Within CCSD(T)//ωB97X-D3(BJ), dissociative electron attachment to gas-phase SnO(OH)$_{2}$ yielding O⁻ and Sn(OH)$_{2}$ (remark: not checked against measurements) is found to have a thermochemical threshold energy at 0 K of 1.10 eV.

the gas-phase dissociative electron attachment e⁻ + hfac → CF3CCHC(O)CF3 + O⁻ (parent molecule: the neutral radical of the hexafluoroacetylacetonato ligand) was studied in PBE0-D3(BJ)//ωB97X-D3(BJ) (remark: not checked against measurements), where its thermochemical threshold energy at 0 K equals 3.98 eV.

the gas-phase dissociative ionization e⁻ + LaBr2(NH2) → LaBr2 + NH2⁺ + 2 e⁻ was studied in PBE0-D3(BJ)//ωB97X-D3(BJ) (remark: not checked against measurements), where its thermochemical threshold energy at 0 K equals 15.23 eV.

Within CCSD(T)//ωB97X-D3(BJ), the dissociative (e,2e) reaction of gas-phase GaOBr leading to neutral GaO and the Br⁺ ion (remark: not checked against measurements) is found to have a thermochemical threshold energy at 0 K of 14.86 eV.

dissociative electron attachment to gas-phase NiCl$_{2}$(NH$_{3}$) yielding Cl⁻ and NiCl(NH$_{3}$) was studied in ωB97M-V//ωB97X-D3(BJ) (remark: not checked against measurements), where its thermochemical threshold energy at 0 K equals -0.36 eV.

the gas-phase dissociative ionization e⁻ + HfCp2Cl2 → HfCpCl2⁺ + Cp + 2 e⁻ was studied in r2SCAN-D4//ωB97X-D3(BJ) (remark: not checked against measurements), where its thermochemical threshold energy at 0 K equals 10.53 eV.

the gas-phase dissociative electron attachment e⁻ + Si(nPr)(OMe)2 → Si(nPr)(OMe)⁻ + OCH3 was studied in CCSD(T)//ωB97X-D3(BJ) (remark: not checked against measurements), where its thermochemical threshold energy at 0 K equals 3.21 eV.

electron-impact cracking of HfCl$_{3}$(OCH$_{2}$CF$_{3}$) gas to HfCl$_{3}$⁺ + OCH$_{2}$CF$_{3}$ + 2e⁻ was studied in B2GP-PLYP-D3(BJ)//ωB97X-D3(BJ) (remark: not checked against measurements), where its thermochemical threshold energy at 0 K equals 13.25 eV.